DFT results

RPBE run on L12 scandium trialuminide, Fe replacing Al (remark: not checked against measurements) finished: relaxation volume = -3.9 Å3, local magnetic moment on the solute atom = 2.1 μ_B, defect-induced magnetic moment change ΔM = 1.9 μ_B, (dE_f/dε_∥)_min over orientations, (001) biaxial strain, tension positive = 28 meV/%, (dE_f/dε_∥)_max over orientations, (001) biaxial strain, tension positive = 41 meV/%, dE_f/dε for uniaxial stress ∥ [100] (ε > 0 in tension, min. over orientations) = 6 meV/%
scalar-relativistic r2SCAN run on pair of neutral Mo and Os atoms in vacuum, pair potential normalized to the Coulomb repulsion of the bare nuclei, lowest electronic state obtained (remark: not checked against measurements; lacks spin-orbit coupling, which matters here) finished: ratio of the interatomic potential to the unscreened nuclear Coulomb repulsion at 1.8 Å = -6.55e-05, ratio of the interatomic potential to the unscreened nuclear Coulomb repulsion at 2 Å = -0.000141
r2SCAN+rVV10 run on amorphous ZrSiO4, one He atom, at one cell's bottleneck, in a ring of 5 Zr, 4 Si and 9 O atoms, centred 2.05 Å from the nearest atom of the undisturbed glass, closest contact He to O 2.22 Å, at the transition state (remark: a learned potential made the glass) finished: net charge on the He atom by Bader partitioning = -0.02 e, maximum displacement magnitude among the glass matrix atoms = 0.20 Å, glass deformation energy E_def = 0.10 eV
r²SCAN run on In-Ga-Zn oxide (amorphous, 5:1:3 metal atomic ratio), Zn atom (neighbours O at 1.91, 1.98, 2.02 and 2.04 Å; nearest metal Zn at 2.99 Å; 3.75 Å from the defect) at interstitial H (charge +1; as a hydroxyl; nearest metals Zn at 2.4 Å, In at 2.5 Å, In at 2.8 Å, In at 3.0 Å and In at 3.1 Å) (remark: not checked against measurements; a learned potential made the glass; without the cell's charged background, about 0.2 eV higher per unit of positive charge; with the core hole its sign may differ) finished: initial-state zinc 1s core-electron binding energy minus its mean value in the film without defects = 0.14 eV, Zn 1s binding energy shift in the initial-state approximation, relative to the same atom without the defect = 0.44 eV
transition-state theory on rev-vdW-DF2//r2SCAN+rVV10 run on clean molybdenum (110) surface, iodoethane adsorbed, lateral cell area 1.12 nm², under 10 Pa of gas (remark: this method missed its lab check on desorption) finished: log₁₀ of the equilibrium fractional surface coverage of the undissociated molecule at 250 °C, reactions excluded = -0.1
r2SCAN+rVV10 run on a 5-atom Ag cluster on bare α-Al2O3(0001), unreacted with the surface (remark: this method missed its lab check; the flat form isn't level) finished: energy of the heaped or upright form less the flat-lying form = 0.27 eV
r2SCAN+rVV10 run on Se-substitutional Br in freestanding ML 2H-WSe₂ (remark: a lower bound, as the guest's own compounds aren't counted; not checked against measurements) finished: E^f[D^0] at the W-rich limit, with solid Br as the Br reservoir = 1.03 eV, E^f[D^0] at the Se-rich limit, with solid Br as the Br reservoir = 1.84 eV
r²SCAN run on In-Ga-Zn oxide (amorphous, 10:1:1 metal atomic ratio), In atom (bonded to 5 O; 2.81 Å from the defect) at interstitial H (charge -1; as a hydroxyl; nearest metals In at 2.6 Å, In at 2.6 Å, In at 2.8 Å, In at 2.9 Å and In at 3.0 Å) (remark: such values missed their lab check, which had only other elements; a learned potential made the glass; it may ionize in a larger cell; metals trap two of the electrons, and in HSE06 such forms are almost never as stable as charge +1; includes a lasting rearrangement of the glass) finished: ¹¹⁵In quadrupolar coupling constant C_Q = 158 MHz, asymmetry parameter of the nuclear quadrupole interaction = 0.76
transition-state theory on rev-vdW-DF2//r2SCAN+rVV10 run on clean (0001)-oriented β-Si₃N₄ surface, etch step CH2F2(g) → CH2F (on 1 N) + F (on 1 Si) (CH2F2 breaking its C-F bond), periodic slab with a lateral area of 1.50 nm² (remark: not checked against measurements; the surface is metastable, as it has a lower form) finished: log base 10 of the per-second reaction rate constant of the adsorbed species at 25 °C = 10.4, log base 10 of the per-second reaction rate constant of the adsorbed species at 250 °C = 11.4, log base 10 of the per-second reaction rate constant of the adsorbed species at 600 °C = 12.0
r²SCAN run on In-Ga-Zn oxide (amorphous, 5:1:6 metal atomic ratio), In atom (bonded to 6 O; 3.15 Å from the defect) at interstitial H (charge +1; as a hydroxyl; nearest metals Zn at 2.3 Å, In at 2.4 Å, In at 2.5 Å, Zn at 2.6 Å and In at 3.0 Å) (remark: not checked against measurements; a learned potential made the glass; without the cell's charged background, about 0.2 eV higher per unit of positive charge; with the core hole its sign may differ) finished: initial-state indium 1s core-electron binding energy minus its mean value in the film without defects = -0.19 eV, In 1s binding energy shift in the initial-state approximation, relative to the same atom without the defect = 0.12 eV
r²SCAN run on interstitial Ru in amorphous InGaZnO₄, total cell charge +4, mean over cells of the lowest-energy site (remark: this method missed its lab check; a learned potential made the glass) finished: nearest-neighbor distance of Ru = 1.87 Å
RPBE ΔSCF on r2SCAN+rVV10 geometries run on bare NiSi(010), in the setting Pnma, whose b is the shortest axis, Ge atom (in GeH3; bonded to 3 H, and to Si and 2 Ni of the surface) of reacted GeH4 (split into GeH3 (on Ni and Si) and H (on Si)), coverage 0.89 per nm² (remark: its lab check passed, but had no case like this; the thin slab distorts; the surface is metastable, as it has a lower form; a 3p hole stands in for the 3d one; other products may be lower) finished: BE(Ge 3d5/2) relative to the Fermi edge with single-line experimental calibration = 29.84 eV